First-principles data

Task: estimate the PBEsol on HSE06 geometries result for the indium vacancy in InGaZnO4 (space group P2/m) (Ga and Zn ordered in rows, charge -1, spin 1, on the In site with 6 O at a mean 2.19 Å, about C2h symmetry, nucleus: Ga with 5 O at 1.87 to 2.17 Å, 3.7 Å from the atom with the most spin, mean of 4 alike) (remark: this charge is never the stable one).
Answer: nuclear quadrupole coupling constant (NQCC) of gallium-69 8.39 MHz and net unpaired spin inside the atomic Voronoi polyhedron -0.001 electrons

Task: estimate the transition-state theory on rev-vdW-DF2//r2SCAN+rVV10 result for the reaction Ru(EtCp)* + H2 → RuH(EtCp)* + H* (with that H on an atom that held the fragment) on amorphous Si3N4 with 4.3 NH2 and 4.3 NH per nm², carrying the product of N-H* + Ru(EtCp)(dmpd) → N-Ru(EtCp)* + Hdmpd (1.16 nm² cell, gas at 10 Pa) (remark: not checked against measurements; a higher saddle may lie on the way; an unconfirmed saddle; from a constrained structure, not a true saddle; includes a rearrangement of the surface; its edge-sharing tetrahedra may be unusually reactive; one patch of a glass that a learned potential made; the precursor's own reaction is doubtful; the product can fall back, so it assumes a further step that takes 1 s; the reference surface relaxed to a lower form; the slab has a lower form).
Answer: log10(r_net / s⁻¹) per site at 150 °C, competing reactions neglected -10.3, log10(r_net / s⁻¹) per site at 250 °C, competing reactions neglected -10.4, log10(r_net / s⁻¹) per site at 350 °C, competing reactions neglected -10.5 and log10(r_net / s⁻¹) per site at 450 °C, competing reactions neglected -10.6

Task: estimate the r2SCAN+rVV10 result for a near-interface Si dangling-bond defect backed by one N and two C at nitrided SiO2 on 4H-SiC(11-20) (0.6 Å into the 4H-SiC from interface 2, total charge 0, reaction: Si-H + HF → Si-F + H2) (remark: one path at one site in one model; not checked against measurements).
Answer: Ea (forward) 1.32 eV, reverse activation energy 2.00 eV and total-energy change from initial to final state -0.67 eV

Q: What does scalar-relativistic r2SCAN give for an isolated neutral Hf–Au atom pair (lowest-energy state found, ratio of the interatomic potential to the unscreened nuclear repulsion) (remark: not checked against measurements)?
A: The Coulomb screening factor for atoms 0.45 Å apart is 0.0413, the Coulomb screening factor for atoms 0.5 Å apart is 0.0323, the Coulomb screening factor for atoms 0.6 Å apart is 0.0196, the Coulomb screening factor for atoms 0.7 Å apart is 0.0125, the Coulomb screening factor for atoms 0.8 Å apart is 0.00816 and the Coulomb screening factor for atoms 0.9 Å apart is 0.00540.

Q: What does ωB97M-V with measured sublimation enthalpies give for the reaction MoH2Cp2(g) + 2 NH3(g) → Mo(s) + 4 C2H4(g) + 2 HCN(g) (remark: this method missed its lab check)?
A: The ΔH(298 K) of reaction is 2.92 eV.

Q: What does r2SCAN ΔSCF give for a substitutional lead impurity at the hafnium site in monoclinic HfO2 (charge -2, atom: O with 2 Hf at 1.95 to 2.05 Å and 1 Pb at 2.27 Å, 2.3 Å from the defect) (remark: such values missed their lab check)?
A: The O 1s core-level shift relative to the same site in the perfect crystal is -1.01 eV, the O 1s BE shift referenced to the mean over O sites in the pristine host is -1.25 eV, the initial-state term of ΔEB(O 1s) (defective minus perfect crystal, same site) is -0.86 eV and the final-state relaxation contribution to the O 1s BE shift from the perfect-lattice value at the same site is -0.15 eV.

Q: What does RPBE + transition-state theory with a kT/h prefactor give for intact Ga–O bond near the amorphous HfO2/amorphous InGa3Zn2O8 interface (1.6 Å into the amorphous InGa3Zn2O8 from interface 2, total charge 0, reaction: Ga-O + H2O → Ga-OH + H-O) (remark: one path at one site in one model; not checked against measurements)?
A: The decadic logarithm of the forward rate constant in 1/s, corrected for zero-point energy, at 125 °C is -19.5, the decadic logarithm of the forward rate constant in 1/s, corrected for zero-point energy, at 400 °C is -6.0, the log10 kr (s⁻¹, ZPE-corrected, T = 125 °C) is -18.9 and the log10 kr (s⁻¹, ZPE-corrected, T = 400 °C) is -5.7.

Task: estimate the r2SCAN+rVV10 on rescaled r2SCAN geometries result for the bound N–vacancy pair, with the vacancy on the Ni site, in NiAl (space group Pm-3m) (1 Ni and 4 Al around the nitrogen atom) (remark: not checked against measurements).
Answer: interstitial N–vacancy binding energy without zero-point correction (positive = attractive) 1.05 eV and N–vacancy binding energy (relative to interstitial N, positive for attraction, with r2SCAN ZPE correction) 1.06 eV